Calculated properties

Compound	Space group	System	Theory	Remark	Result	experiment
SnGe2Si3N8	C2/m	uniaxial strain ∥ [100]: +2.4%	DFT (PBEsol)	doubtful	average high-frequency dielectric constant 6.378	-
Ni4CoRu3	P2/m	+1.12% shear deformation between [001] and [010]	DFT (PBEsol)	-	mean nearest-neighbour (NN) spacing 2.510 Å; d_min(Ru–first shell) 2.510 Å; longest Ru–neighbour distance in the first coordination sphere 2.584 Å	-
Zn6SSe5	P3m1	-	AM05	-	formation energy -0.63 eV atom⁻¹	-
ordered AlAs0.5Sb0.5	R3m	biaxially strained by +0.8% in the (10-10) plane	revPBE+D3(BJ)	-	V/N 25.5 Å³ per atom	-
Bi2Ag3AsSe6	P-3m1	-	PET-MAD-S 1.6 (machine-learned potential)	-	V/N 23.7 Å³ per atom	-
Sc2BiTiO6	R3	-	DFT (PBEsol)	-	calculated density 5.975 g/cc; mean nearest-neighbour (NN) spacing 2.038 Å; lattice parameter along the a axis 5.454 Å; unit-cell parameter c 14.33 Å; average Sc-site bond length (6 nearest neighbors) 2.131 Å	-
ordered Sn0.25Si0.75C	P-43m	uniaxial strain ∥ [111]: -1%	GFN1-xTB (tight binding)	-	V/N 11.6 Å³ per atom	-
InVO3	Pnma	-	PET-OMat-S (machine-learned potential)	without LO-TO splitting	ω_max(Γ) 643 cm-1	-
Sn3TiS8	R-3m	uniaxial [11-20] strain of +3%, laterally clamped	HSE06 hybrid DFT	-	computed Eg^dir 1.266 eV	-
TaTi	Pm-3m	-	PW91	-	electronic DOS in a window of about ±0.2 eV centered on the Fermi energy 2.059 states/eV per atom; average Fermi velocity 3.659 10⁵ m/s	-
TaSi2CGe2	P3m1	-	PET-OMat-S (machine-learned potential)	-	elastic stiffness coefficient c44 36.11 GPa	-
cubic perovskite lithium barium hydride	-	-	PET-MAD-S 1.6 (machine-learned potential)	-	formation energy -0.61 eV atom⁻¹	-
Ga5PAs3Sb	Cm	-	GFN1-xTB (tight binding)	-	Debye temperature (elastic) 280.6 K	-
silver aluminium telluride	R-3m	-	DFT (PBE)	-	electronic DOS in a window of about ±0.2 eV centered on the Fermi energy 0.358 states/eV per atom; average Fermi velocity 5.153 10⁵ m/s	-
fcc ruthenium metal	-	-	GFN1-xTB (tight binding)	-	aggregate compressional wave velocity VP 5.904 km s⁻¹; vt (polycrystal) 3.560 km s⁻¹; Debye temperature (elastic) 485.8 K	Ru (P63/mmc): longitudinal speed of sound = 6.534 km/s (298 K); Ru (hcp, P63/mmc): transverse speed of sound = 3740 m/s; Ru (hexagonal, P63/mmc): Debye temperature = 600 K
TaWTe4	P-6m2	biaxially strained by -1.5% in the (0001) plane	DFT (PBEsol)	-	electronic DOS in a window of about ±0.2 eV centered on the Fermi energy 0.580 states/eV per atom	-